{"compound": "tetragonal Sc9Hf2Zr", "space_group": "P4/mmm, no. 123", "method": "r2SCAN", "formation enthalpy [eV per atom]": 0.11}
{"compound": "monoclinic Rb2PrHoO4", "space_group": "P2/m, no. 10", "method": "r2SCAN", "formation enthalpy [eV per atom]": -2.85}
{"compound": "trigonal RbBaMoF6", "space_group": "P-31c, no. 163", "method": "r2SCAN+U", "formation enthalpy [eV per atom]": -3.29}
{"compound": "La2Pd5Ge2", "space_group": "P4/mmm", "method": "r2SCAN", "formation enthalpy [eV per atom]": -0.85}
{"compound": "ZrNi4Rh", "space_group": "F-43m", "method": "r2SCAN", "formation enthalpy [eV per atom]": -0.38}
{"compound": "monoclinic Mn2P5O15", "space_group": "P2/c, no. 13", "method": "r2SCAN+U", "formation enthalpy [eV per atom]": -2.35}
{"compound": "triclinic AgNi2TeO6", "space_group": "P1, no. 1", "method": "r2SCAN+U", "formation enthalpy [eV per atom]": -1.00}
{"compound": "tetragonal Zr2AuIn", "space_group": "P4/mmm, no. 123", "method": "r2SCAN", "formation enthalpy [eV per atom]": -0.49}
{"compound": "monoclinic C15H13Cl2N5Zn", "space_group": "C2/c, no. 15", "method": "r2SCAN+rVV10", "formation enthalpy [eV per atom]": -0.15}
{"compound": "triclinic K2InVF6", "space_group": "P-1, no. 2", "method": "r2SCAN+U", "formation enthalpy [eV per atom]": -2.87}
{"compound": "hexagonal Zr2PtAl3", "space_group": "P6_3/mmc, no. 194", "method": "r2SCAN", "formation enthalpy [eV per atom]": -0.89}
{"compound": "monoclinic C13H9CdNO4", "space_group": "C2/c, no. 15", "method": "r2SCAN+rVV10", "formation enthalpy [eV per atom]": -0.32}